| crystal | space group | theory | result |
|---|---|---|---|
| Fe3Sc2W | P6_3/mmc | r²SCAN + spin-orbit coupling | orbital moments (spins along c, Sc) -0.014 μB; orbital moments (spins along c, Fe) 0.038 μB |
| GaNi2Pd | P4/mmm | r²SCAN + spin-orbit coupling | orbital moments (spins along a, Pd) 0.008 μB |